Formula; Symmetry; Method; Result
Na3Fe2Se4; Pnma; r²SCAN; "average Bader charge of Na 0.86 e; average Bader charge of Fe 0.95 e; average Bader charge of Se -1.12 e"
monoclinic AgAlP2O7; P21/c, #14; r²SCAN; "average Bader charge of Ag 0.75 e; average Bader charge of Al 2.63 e; average Bader charge of P 3.90 e; average Bader charge of O -1.60 e"
monoclinic Mg4Pt2Ag3; C2/m, #12; r²SCAN; "average Bader charge of Mg 1.59 e; average Bader charge of Pt -2.10 e; average Bader charge of Ag -0.72 e"
δ-YH2; -; r²SCAN; "average Bader charge of Y 1.74 e; average Bader charge of H -0.87 e"
VMnFe2; F-43m; r²SCAN; "average Bader charge of V 0.77 e; average Bader charge of Mn -0.11 e; average Bader charge of Fe -0.33 e"
Ca2NiRhO6; C2/m; r2SCAN+U; "average Bader charge of Ca 1.62 e; average Bader charge of Ni 1.41 e; average Bader charge of Rh 1.95 e; average Bader charge of O -1.10 e"
ScVSbO6; C2/c; r2SCAN+U; "average Bader charge of Sc 2.20 e; average Bader charge of V 2.23 e; average Bader charge of Sb 3.06 e; average Bader charge of O -1.25 e"
rhombohedral Rb3UNp3S8; R-3m, #166; r2SCAN+rVV10; "average Bader charge of Rb 0.81 e; average Bader charge of U 2.08 e; average Bader charge of Np 1.90 e; average Bader charge of S -1.28 e"
orthorhombic LiLa4CuO8; Cmmm, #65; r²SCAN; "average Bader charge of Li 0.89 e; average Bader charge of La 2.11 e; average Bader charge of Cu 1.27 e; average Bader charge of O -1.33 e"
TiFeC; P-62m; r²SCAN; "average Bader charge of Ti 1.53 e; average Bader charge of Fe 0.08 e; average Bader charge of C -1.61 e"
monoclinic PdZr2S4; Cm, #8; r²SCAN; "average Bader charge of Pd 0.09 e; average Bader charge of Zr 2.11 e; average Bader charge of S -1.08 e"
triclinic C17H16N4S; P-1, #2; r2SCAN+rVV10; "average Bader charge of C 0.15 e; average Bader charge of H 0.11 e; average Bader charge of N -1.12 e; average Bader charge of S 0.11 e"
Tl4CdF6; R-3c; r²SCAN; "average Bader charge of Tl 0.85 e; average Bader charge of Cd 1.44 e; average Bader charge of F -0.81 e"
rhombohedral Ag6SbAsS6; R3, #146; r²SCAN; "average Bader charge of Ag 0.41 e; average Bader charge of Sb 1.15 e; average Bader charge of As 0.81 e; average Bader charge of S -0.73 e"
rhombohedral YAuO2; R-3m, #166; r²SCAN; "average Bader charge of Y 2.25 e; average Bader charge of Au 0.35 e; average Bader charge of O -1.30 e"
monoclinic K3CmV2O8; P21/m, #11; r²SCAN; "average Bader charge of K 0.86 e; ⟨q_Bader⟩(Cm) 2.21 e; average Bader charge of V 2.21 e; average Bader charge of O -1.15 e"